low-density non-crystalline InGaZnO$_4$ (mass density 4.75 g/cm³), Ga atom (bonded to 4 O; 3.00 Å from the defect) at an O vacancy holding one H (charge -1; as H on metal; the missing O was bonded to 1 In, 1 Ga and 1 Zn; nearest metals In at 2.0 Å, Zn at 2.0 Å, Ga at 2.0 Å, Ga at 3.0 Å and Zn at 3.7 Å) | DFT-r2SCAN (remark: such values missed their lab check; a learned potential made the glass; it may ionize in a larger cell; metals trap two of the electrons, and in HSE06 such forms are almost never as stable as charge +1) | C_Q(⁷¹Ga) -13.7 MHz | EFG asymmetry parameter η 0.63